Computed values

compound, symmetry, system, functional, remark, result
Ac2AlInTe4, Pm, -, r2SCAN meta-GGA, -, enthalpy of formation -1.24 eV atom⁻¹
Li4HgN2, R-3m, -, mBJ, -, electron effective mass m* 0.52 m_e
Ga5Al3TeSe7, P3m1, -1.5% biaxial strain in the (0001) plane, r²SCAN+D3(BJ), without LO-TO splitting, top zone-centre optical mode 465 cm-1
TlIn3Br4, Cmmm, -, r²SCAN+SOC, doubtful, harmonic average of the effective mass of holes over crystal directions 0.294 m_e
ScInN2, R3m, -1.5% biaxial strain in the (0001) plane, HSE06 hybrid DFT, -, calculated min. direct gap 2.336 eV
Mo2GaC MAX phase, -, -, r2SCAN meta-GGA, without LO-TO splitting, top zone-centre optical mode 611 cm-1
CsLiSe, P-6m2, -, DFT-LDA, -, V/N 28.5 Å^3/atom
Ba2GaO4, I4/mmm, -, DFT (PBEsol), doubtful: two programs disagree under PBEsol, average DOS within approximately ±0.2 eV of the Fermi level 1.226 states/eV per atom
Sr2TaNbF14, Pm, -1.5% biaxial strain in the (001) plane, PET-OMAD-S+D3(BJ) (machine-learned potential), -, V/N 12.6 Å^3/atom
Zn4As2IBr, I-4, +1.6% biaxial strain in the (100) plane, DFT-LDA, -, V/N 25.1 Å^3/atom
Na2GaAlO4, I-4, -, DFT (PBEsol), without LO-TO splitting, top zone-centre optical mode 750 cm-1
InAl3P3Sb, P3m1, -, r2SCAN meta-GGA, -, V/N 23.9 Å^3/atom